formula; symmetry; system; theory; remark; defect formation energy [eV]
La2AgAl7; P-4m2, #115; neutral aluminum vacancy (V_Al) (site 5 of 5), 30 atoms per supercell, pure elements as reference; r²SCAN; -; 0.93
Hf4Co7Ge3Si3; R3m, #160; neutral hafnium vacancy (V_Hf) (12-fold site), 34 atoms per supercell, pure elements as reference; HSE; doubtful: it includes the strain energy of another functional's geometry; 3.36
MgIr2O6; P4_2/mnm, #136; neutral iridium vacancy (V_Ir), 36 atoms per supercell, pure elements as reference; optB86b-vdW; doubtful: it includes the strain energy of another functional's geometry; 5.79
Sc3CoCu2; Cmmm; neutral Sc vacancy (14-fold site), 24-atom cell, from the pure elements; HSE; doubtful: it includes the strain energy of another functional's geometry; 2.62
ordered CsCl0.25I0.75; Cmmm, #65; neutral iodine self-interstitial (I_i), 32 atoms per supercell, pure elements as reference; MACE-MPA-0 (machine-learned potential); doubtful: the cell, or its vacuum, may be too small for this result; -0.24
Ge2BiInTe5; P3m1; neutral Ge-on-In antisite, 36-atom cell, from the pure elements; MACE-MPA-0 (machine-learned potential); doubtful: it includes the strain energy of another functional's geometry; 0.32
lithium hexafluorostannate; P4_2/mnm, #136; neutral interstitial hydrogen atom (H_i), 36 atoms per supercell, pure elements as reference; HSE; doubtful: it includes the strain energy of another functional's geometry; 2.33
Cs4FeO3; P-1, #2; neutral oxygen self-interstitial (O_i), 32 atoms per supercell, pure elements as reference; DFT-LDA; doubtful: it includes the strain energy of another functional's geometry; -3.34
cubic perovskite cesium manganese trichloride; -; neutral interstitial oxygen atom (O_i), 30 atoms per supercell, pure elements as reference; GGA-PBEsol; -; 0.88
GeSiCSn; Pm, #6; neutral tin vacancy (V_Sn) (site 1 of 2), 32 atoms per supercell, pure elements as reference; HSE; doubtful: it includes the strain energy of another functional's geometry; 0.10
Ca2MgPd4Sb3; P-4m2; neutral Pd vacancy (site 1 of 3), 30-atom cell, from the pure elements; GGA-PBEsol; -; 1.07
Ti4CoBi2; C2/c, #15; neutral titanium vacancy (V_Ti), 28 atoms per supercell, pure elements as reference; r²SCAN; -; 1.93